DFT results

Within rev-vdW-DF2//r2SCAN+rVV10, the reaction O-H* + ZnEt2 → O-ZnEt* + C2H6 (first ligand exchange) on hydroxylated (001) surface of monoclinic HfO2, bearing 7.6 bridging OH groups per square nanometre (lateral cell area of 1.06 nm²) (remark: r2SCAN+rVV10 missed its lab check on barriers) is found to have an activation barrier (from the adsorbed state) of 0.54 eV, a transition-state energy (relative to the separated reactants) of -0.26 eV, a reverse barrier (from the adsorbed products) of 1.81 eV and an overall barrier (largest rise from any state to a later one, desorption included) of 0.54 eV. Within r2SCAN on HSE06 geometries, Si-site B next to a vacant O site in Si2N2O (Cmc21, No. 36) (charge 0, spin 1/2, about C1 symmetry, nucleus: Si with 3 N at 1.73 to 1.74 Å, with the most spin) (remark: the isotropic part lacks core polarization) is found to have an isotropic ²⁹Si hyperfine coupling a of -886 MHz and an axial ²⁹Si hyperfine coupling b (A∥ = a + 2b) of -56.9 MHz.